Simulation summary

Compound & Symmetry & Case & Theory & Remark & Result \\
\hline
alpha-quartz SiO$_{2}$ & - & V$_{\mathrm{O}}$-Sn$_{\mathrm{Si}}$ complex, charge -1, spin 1/2, about C1 symmetry, nucleus: O with 1 Si at 1.58 Å and 1 Sn at 2.02 Å, 2.02 Å from the atom with the most spin & DD-PBE0 on HSE06 geometries & - & isotropic ¹⁷O hyperfine coupling a -28.1 MHz; axial ¹⁷O hyperfine coupling b (A∥ = a + 2b) -4.32 MHz; quadrupole coupling eQVzz/h of ¹⁷O -4.46 MHz; net spin on the atom (in its Voronoi cell) 0.026 electrons \\
monoclinic HfO$_{2}$ & - & N$_{\mathrm{i}}$-Si$_{\mathrm{Hf}}$ complex, charge 0, spin 1/2, about C1 symmetry, nucleus: O with 1 Si at 1.85 Å and 3 Hf at 2.21 to 2.49 Å, 2.68 Å from the atom with the most spin & PBEsol on HSE06 geometries & this charge is never the stable one & isotropic ¹⁷O hyperfine coupling a -3.98 MHz; axial ¹⁷O hyperfine coupling b (A∥ = a + 2b) -2.54 MHz; quadrupole coupling eQVzz/h of ¹⁷O -2.79 MHz; net spin on the atom (in its Voronoi cell) 0.015 electrons \\
ordered Hf$_{0.5}$Zr$_{0.5}$O$_{2}$ & Pc & Al$_{\mathrm{Hf}}$, polar orthorhombic phase, Hf and Zr in alternate (001) planes, charge +1, spin 1, about C1 symmetry, nucleus: O with 1 Hf at 2.02 Å, 1 Zr at 2.12 Å and 1 O at 2.26 Å, 2.78 Å from the atom with the most spin & PBEsol on HSE06 geometries & a lower, rearranged state exists & isotropic ¹⁷O hyperfine coupling a -10.9 MHz; axial ¹⁷O hyperfine coupling b (A∥ = a + 2b) -38.6 MHz; quadrupole coupling eQVzz/h of ¹⁷O -7.77 MHz; net spin on the atom (in its Voronoi cell) 0.501 electrons \\
corundum (Al$_{2}$O$_{3}$) & - & V$_{\mathrm{O}}$-Si$_{\mathrm{Al}}$ complex, charge -2, spin 1/2, about C1 symmetry, nucleus: O with 3 Al at 1.76 to 1.83 Å, 2.74 Å from the atom with the most spin & DD-PBE0 on HSE06 geometries & - & isotropic ¹⁷O hyperfine coupling a -58.5 MHz; axial ¹⁷O hyperfine coupling b (A∥ = a + 2b) -7.39 MHz; quadrupole coupling eQVzz/h of ¹⁷O 3.10 MHz; net spin on the atom (in its Voronoi cell) 0.065 electrons \\
anatase (TiO$_{2}$) & - & Fe$_{\mathrm{Ti}}$, charge +1, spin 3/2, about D2d symmetry, nucleus: O with 3 Ti at 1.93 to 1.97 Å, 4.24 Å from the atom with the most spin, mean of 8 alike & DD-PBE0 on HSE06 geometries & a lower, rearranged state exists & isotropic ¹⁷O hyperfine coupling a -0.13 MHz; axial ¹⁷O hyperfine coupling b (A∥ = a + 2b) -0.24 MHz; quadrupole coupling eQVzz/h of ¹⁷O -1.14 MHz; net spin on the atom (in its Voronoi cell) 0.002 electrons \\
monoclinic ZrO2 & P21/c & interstitial N, charge +2, spin 1/2, about C1 symmetry, nucleus: O with 3 Zr at 2.04 to 2.15 Å, 2.56 Å from the atom with the most spin & HSE06 & - & isotropic ¹⁷O hyperfine coupling a -3.73 MHz; axial ¹⁷O hyperfine coupling b (A∥ = a + 2b) -1.78 MHz; quadrupole coupling eQVzz/h of ¹⁷O -0.79 MHz; field-gradient asymmetry η 0.44; net spin on the atom (in its Voronoi cell) 0.009 electrons; net p spin on the atom (in its PAW sphere) 0.007 electrons \\